Calculated properties

| formula | space group | system | functional | result |
|---|---|---|---|---|
| Fr3K2AgSb2 | R-3m | Te substituting for Sb, 1 in 8 | r2SCAN | lattice constant a 6.368 Å; lattice constant c 29.81 Å; mean distance from the doped site to its nearest neighbour 2.758 Å; change in volume per atom 0.674 % |
| hexagonal Mg14InBi | P-6m2 | Ag at the Mg position (next to 1 Bi, 1 In and 10 Mg), sublattice concentration 1/42 | r2SCAN | lattice constant a 6.396 Å; lattice constant c 10.25 Å; mean distance from the doped site to its 12 nearest neighbours 3.144 Å; change in volume per atom -0.831 % |